First-principles data

1. amorphous InGaZnO4 (cooled at 3 K/ps), O atom (bonded to 2 In and 3 Zn; to 2 In and 2 Zn without the defect; 2.66 Å from the defect) at an O vacancy holding one H (charge -1; as H on metal; the missing O was bonded to 1 In, 1 Ga and 2 Zn; nearest metals Zn at 1.6 Å, Zn at 1.9 Å, Ga at 2.2 Å, In at 2.6 Å and Ga at 3.0 Å): r2SCAN (remark: not checked against measurements; a learned potential made the glass; metals trap two of the electrons, and in HSE06 such forms are almost never as stable as charge +1; without the cell's charged background, about 0.2 eV higher per unit of positive charge; with the core hole its sign may differ) initial-state chemical shift of the O 1s binding energy from its mean in the defect-free film 0.12 eV, initial-state chemical shift of the O 1s XPS binding energy from the same atom's defect-free value 0.25 eV